Simulation summary

With PBEsol, we obtain for chromium(II) diphosphate [P21/c, no. 14] a net moment of 0.73 μB/atom.

With HSE12, we obtain for MnFe5Cd4 [P4/mmm, no. 123] (keeping the MnFe5Ga4 lattice) a net moment of 1.60 μB/atom.

With PBEsol, we obtain for Ni4Pt4Cu [I4/mmm, no. 139] a net moment of 0.41 μB/atom.

With PBEsol, we obtain for CoNi5 [P-62m] a net moment of 0.82 μB/atom.

With PBEsol, we obtain for Zr2VN3 [Immm, no. 71] a net moment of 0.19 μB/atom.

With SCAN, we obtain for TiTaCr2N4 [Pmm2] (at 4.5 GPa) (remark: doubtful) a net moment of 0.48 μB/atom.

Calculations on CrAu5As [P4/mmm, no. 123] with WC (remark: not the ground state) yield a net moment of 0.59 μB/atom.

Calculations on Nb2Fe3Ni [R-3m] (spins parallel) with AM05 yield a net moment of 0.45 μB/atom.

Calculations on MnGeO2 [Cmc21, no. 36] (under biaxial strain of +2% in the (010) plane) with rev-vdW-DF2 yield a net moment of 0.00 μB/atom.

Calculations on VMnPt4Al2 [P4mm, no. 99] ([100]–[001] shear strain: +2.25%) with r2SCAN yield a net moment of 0.00 μB/atom.

With r2SCAN, we obtain for TiAu2 [I4/mmm, no. 139] a net moment of 0.18 μB/atom.

With r2SCAN, we obtain for Ni3In [P63/mmc, no. 194] (pressurized to 8 GPa) a net moment of 0.21 μB/atom.

Calculations on Ba4ZrTaRu2O12 [R-3m, no. 166] (under biaxial strain of +1% in the (0001) plane) with HSE06 yield a net moment of 0.15 μB/atom.

Calculations on Mo4Cr3WMn4Mg4 [P-43m, no. 215] with TM (remark: doubtful) yield a net moment of 0.74 μB/atom.

Calculations on MoMnTe4 [P-3m1, no. 164] with r2SCAN+rVV10 yield a net moment of 0.55 μB/atom.

In experiments on TiCo2Ge (phase not stated), the saturation moment per atom is 0.485 μB (5 K, SQUID magnetometry). With PBEsol, we obtain for TiCo2Ge [P42/mmc, no. 131] a net moment of 0.37 μB/atom.

With r2SCAN+rVV10, we obtain for C12H36Cl12O6S6Tc3 [P-1, no. 2] a net moment of 0.12 μB/atom.

Calculations on C20H12N4NiS8 [P-1, no. 2] (pressurized to 1 GPa) with HISS yield a net moment of 0.04 μB/atom.

Calculations on Cu5Co7 [P3m1, no. 156] with PBEsol yield a net moment of 0.92 μB/atom.

With r2SCAN, we obtain for EuMg2 [P6/mmm, no. 191] a net moment of 2.51 μB/atom.

With r2SCAN, we obtain for VMo3S7Se [P3m1] (on the lattice of NbMo3S7Se) a net moment of 0.08 μB/atom.

With LDA+U, we obtain for CuS2C2O6F6 [P-1, no. 2] (uniaxial strain ∥ [010]: -1.5%) a net moment of 0.06 μB/atom.

Calculations on Fe5Pb [P-3m1, no. 164] with PBEsol yield a net moment of 1.94 μB/atom.

With WC, we obtain for TaMoCo4Al2 [P4/mmm, no. 123] a net moment of 0.55 μB/atom.